Simulation summary

Calculations on the BH3* + I* → BH2* + HI* step on the (321) surface of Mo with harmonic transition-state theory on RPBE//rev-vdW-DF2 yield a log10 of the forward rate constant in s⁻¹ (200 °C, per site at unit coverages) of -12.5, a log10 of the forward rate constant in s⁻¹ (300 °C, per site at unit coverages) of -7.8, a log10 of the forward rate constant in s⁻¹ (400 °C, per site at unit coverages) of -4.6 and a log10 of the backward rate constant in s⁻¹ (300 °C, per site at unit coverages) of 6.7.

With harmonic transition-state theory on RPBE//rev-vdW-DF2, we obtain for CH3CH(C)NCHCNC* dissociation into CH3CH(C)NCHC* and CN* on Ni(111) a log10 of the forward rate constant in s⁻¹ (200 °C) of 7.6, a log10 of the forward rate constant in s⁻¹ (300 °C) of 8.6, a log10 of the forward rate constant in s⁻¹ (400 °C) of 9.3 and a log10 of the backward rate constant in s⁻¹ (300 °C, per site at unit coverages) of 3.2.